bare monoclinic ZrO2(-111), ordered monolayer of the phosphonic acid C12H11O3P (R-PO(OH)2 → RPO3H* + H*, R = biphenyl-4-yl, H* on a surface anion), 2.25 molecules per nm², 1 per cell by rev-vdW-DF2 (remark: this kind of calculation missed its lab check; such changes were mostly too negative; protons moved, so the layer isn't quite the equation's product) => ΔΦ (vacuum level shift, no band bending) -1.28 eV
ferroelectric orthorhombic hafnium(IV) oxide, La–Y defect pair (La_Hf–Y_Hf), charge -1, spin 1/2, about C1 symmetry, nucleus: Y with 7 O at 2.14 to 2.40 Å, part of the defect, 2.23 Å from the atom with the most spin by r2SCAN on HSE06 geometries (remark: this charge is never the stable one; the electron may be partly the host's own) => atomic spin population (Voronoi partitioning) -0.005 electrons
reaction Ir(acac)(CO)2* → Ir(acac)(CO)* + CO* on Ir(211) precovered with 7.7 CO per nm², 1.82 nm² cell, acac: acetylacetonate by optB88-vdW//rev-vdW-DF2 (remark: the same calculation in rev-vdW-DF2 missed its lab check on clean surfaces' barriers) => energy of the activated complex relative to the reactant in the gas phase -1.91 eV, ΔE_TS relative to the clean surface (gas-phase reference for both) 2.33 eV
wurtzite zinc monoxide, Sb-on-Zn substitution, net spin 0 μB at charge +3 and 1 μB at charge +2, in a metastable form at charge +3 by HSE (remark: one charge is never the lowest (negative U)) => mass-weighted structural difference ΔQ = (Σ m_i ΔR_i²)^½ between charge states +3 and +2 1.64 amu^½ Å, max. atomic displacement, +3/+2 0.11 Å
polar orthorhombic (Pca21) Hf0.5Zr0.5O2 with Sc on 12.5% of the cation sites and compensating vacancies on 3.12% of the O sites, (001) film at -2% biaxial strain, one quasi-random Hf14Zr14Sc4O62 cell, uniform polarization reversal with the polar and spacer layers swapping roles by r2SCAN+rVV10 (remark: not checked against measurements; the polar phase is strongly distorted) => energy barrier to polarisation reversal, ΔE_b 45.3 meV per formula unit, total energy change on polarization reversal with the dopant configuration frozen 40.3 meV per formula unit, P_s along c (ΔP/2) 41.9 μC/cm²
amorphous In-Ga-Zn oxide (In:Ga:Zn = 1:3:6), Ga atom (neighbours O at 1.86, 1.89 and 1.91 Å; H at 2.09 Å; nearest metal Zn at 3.07 Å; 2.09 Å from the defect) with the most spin in its sphere at an O vacancy holding one H (charge 0; as H on metal; the missing O was bonded to 2 Ga and 2 Zn; nearest metals Ga at 1.8 Å, Ga at 2.1 Å, Zn at 2.5 Å, Zn at 2.9 Å and Zn at 2.9 Å) by LAK on r2SCAN geometries (remark: a learned potential made the glass; this form is never the stable one in HSE06) => integrated s spin density within the atom's PAW sphere 0.078 electrons, spin-up minus spin-down p occupancy of the atom's PAW sphere 0.079 electrons, d contribution to the atomic spin moment inside the PAW sphere 0.006 electrons
gaseous SbH(tBu)2, name: bis(tert-butyl)hydridoantimony by CCSD(T)//ωB97X-D3(BJ) (remark: not checked against measurements) => vertical ionization potential 8.05 eV, IE_ad 7.60 eV
α-cristobalite SiO₂(101) with a single-silanol density of 4.9 nm⁻², band of the antisymmetric C-H stretch of CH3 bonded to N (the higher in wavenumber of 2 such; 10 modes per cell) at the reacting site after the step Al-O-H* + Hf(NMe2)4 → Al-O-Hf(NMe2)3* + HNMe2 (earlier: AlMe3 monomer binds at O-H and loses Me as CH4, then H2O replaces the grafted group's Me with OH, releasing CH4 (twice)), 1.6 nm² cell by r2SCAN+rVV10 (remark: such values missed their lab check in r2SCAN+rVV10; the product may have lower forms) => lower end of the band's harmonic frequency range 2998 cm⁻¹, harmonic wave number of the uppermost mode in the band 3096 cm⁻¹